Simulation summary

Formula & Space group & Case & Functional & Result \\
\hline
InGa2N2Sb & Imm2 & - & DFT (PBEsol) & unit cell dimension a 3.185 Å; b 12.17 Å; c-axis lattice parameter 5.262 Å; D_calc 6.577 g/cm^3; average nearest-neighbor distance 2.155 Å; shortest center-to-vertex distance in the Ga coordination polyhedron 1.913 Å \\
Hf5C3Al2 & C2/m & at 3 GPa & DFT-LDA & unit cell dimension a 5.565 Å; b 3.213 Å; c-axis lattice parameter 16.75 Å; D_calc 10.96 g/cm^3; average nearest-neighbor distance 2.360 Å; mean distance between the aluminum site and the 6 closest atoms 2.943 Å \\